First-principles data

Calculations on the reaction MoOCl4* + SiCl3* → MoOCl3* + SiCl4* on Si-terminated hexagonal MoSi2(10-11) with harmonic transition-state theory on RPBE//rev-vdW-DF2 (remark: further bonds break past the saddle) yield a base-10 logarithm of the per-site forward rate constant in s⁻¹ at 200 °C and unit coverages of 3.1, a base-10 logarithm of the per-site forward rate constant in s⁻¹ at 300 °C and unit coverages of 4.9, a base-10 logarithm of the per-site forward rate constant in s⁻¹ at 400 °C and unit coverages of 6.2 and a 300 °C reverse rate constant per site at unit coverages, log10(k/s⁻¹) of 0.1.
With r2SCAN + a Boltzmann size-effect model, we obtain for Sc3MgRu2 [P4/mmm] ((101) top surface, current in that plane and perpendicular to [010], single crystal with fully diffuse surfaces) (remark: not checked against measurements; its bulk resistivity comes from a calculation that missed its lab check) a 295 K resistivity of a 5 nm-thick film of 21.3 μΩ cm, a 295 K resistivity of a 10 nm-thick film of 15.8 μΩ cm and a 295 K resistivity of a 20 nm-thick film of 13.0 μΩ cm.
With DFT-PBEsol, we obtain for wurtzite-structure AlN containing 16.7 at.% magnesium and 8.33 at.% vanadium relative to total cations (fully relaxed, one Al36Mg8V4N48 SQS, uniform switching through the layered hexagonal (P6_3/mmc) structure) (remark: not checked against measurements) a transition-state energy for polarization switching, relative to the initial polar state of 119.6 meV per formula unit, an energy difference between the reversed and initial states at fixed dopant positions of 6.6 meV per formula unit and a spontaneous polarization Ps (half the switched charge along c) of 130.0 μC cm⁻².
Calculations on an F atom (in C4F5; bonded to C; F-C 1.40 Å) of reacted hexafluorobutadiene (split into C4F5 (on Ni and Si) and F (on Si)) on bare NiSi(010), in the setting Pnma, whose b is the shortest axis (coverage 0.89 per nm²) with r2SCAN ΔSCF on r2SCAN+rVV10 geometries (remark: not checked against measurements; the thin slab distorts; the surface is metastable, as it has a lower form; other products may be lower) yield a F 1s BE shift (adsorbate-free surface's work function added, ref. C-bound F in C4F6 gas, 1.35 Å from its non-H neighbor) of -4.02 eV, an initial-state part of the F 1s shift (relative to F bonded to C in gaseous C4F6, 1.35 Å from its heavy neighbour, after adding the adsorbate-free surface's work function) of -1.46 eV and a final-state (screening) part of the F 1s shift (relative to F bonded to C in gaseous C4F6, 1.35 Å from its heavy neighbour, after adding the adsorbate-free surface's work function) of -2.56 eV.
Calculations on Ga(NEt2)3 adsorbed on hydroxylated α-Al2O3(0001), with 15.3 bridging OH per nm² (adsorbed as the whole molecule, 0.73 per square nanometre) with r2SCAN+rVV10 (remark: a bond of the surface opens) yield a slab deformation energy of 0.92 eV, a ΔE_def of the adsorbate of 1.36 eV, an interaction energy (E_int) of the distorted fragments, adsorbate and surface of -3.62 eV and a non-local dispersion part of the adsorption energy of -1.02 eV.
Calculations on Si substituting for Ir at the metastable form of the coincidence interface of IrAl(110) with O-terminated α-quartz SiO2(0001) (substitutional at the Ir site under greatest compression, 1.27 nm² per solute, 10:6 supercell matching, rotation 0°, in-plane strain in SiO2 of 1.4% and -0.6%) with DFT-r2SCAN (remark: not checked against measurements; an idealized interface, with no sites tried inside the SiO2; the partner has distorted; the clean interface may be only metastable; the host has moments that may be an artifact) yield a solute binding energy relative to a substitutional site in bulk IrAl, negative if bound of -3.04 eV.
With HSE06+D3(BJ)//r2SCAN+rVV10, we obtain for an adsorbed iridium cluster of 2 atoms on single-layer WS2 (most stable structure located, not reacted with the substrate) (remark: the same calculation in r2SCAN+rVV10 missed its lab check; rests on an intact structure that is metastable against reacting with the surface; the flat form isn't level) an average adatom–adatom binding energy per atom of the cluster, isolated-adatom reference (positive = attractive) of 0.37 eV, a dissociation energy for loss of one atom as an isolated adatom of 0.73 eV and an average energy per atom needed to remove all atoms of the cluster from the surface to vacuum as free atoms of 3.11 eV.
Calculations on HCHO on MeCp-covered Ir(111) (MeCp coverage 1.9 nm⁻²) (slab cell with a surface area of 1.61 nm²) with r2SCAN+rVV10//rev-vdW-DF2 (remark: the same calculation in rev-vdW-DF2 missed its lab check on clean surfaces) yield an adsorption energy, with more negative values meaning stronger binding of -1.22 eV.
With rev-vdW-DF2, we obtain for solid Hf(C13H14)(OMe)(Me) (C13H14 has SMILES CC(C)(c1ccc[cH-]1)c1ccc[cH-]1) (molecular crystal, SG P21/c, 4 f.u./primitive cell, hypothetical packing modeled on the Zr analog) a ρ_calc of 1.976 g cm⁻³, a unique-axis lattice constant of 14.209 angstrom and a Γ-point frequency of the lowest optical branch of 19 cm^-1.
With r2SCAN+rVV10, we obtain for single Re atom on freestanding pristine monolayer MoSe2 in the 1H phase (at its final position after adsorption) a Bader charge on the Re atom of 0.43 e, a Hirshfeld magnetic moment of Re of 1.97 μ_B, a total magnetisation of 3 μ_B, a closest Re–Se distance of 2.34 angstrom and a closest Re–Mo distance of 2.67 angstrom.
With CCSD(T)//PBE0-D3(BJ), we obtain for the gas-phase reaction Ti(NMe2)3(OEt) → TiH(NMe2)3 + MeCHO (remark: not checked against measurements) a ΔH(298 K) of reaction of 227.3 kJ/mol.
Calculations on a free-standing (001) film of 2 cation layers cut from α-PbO2-type (Pbcn) TiO2 (indexed on a 4.5 × 5.5 × 4.9 Å cell, bare) with HSE06 on r2SCAN+rVV10 geometries (remark: not checked against measurements; the film left that phase as it relaxed, and what it became depends on the search; these methods wrongly put other TiO2 phases below rutile) yield an energy relative to bulk rutile (P42/mnm) of 757.1 meV per cation.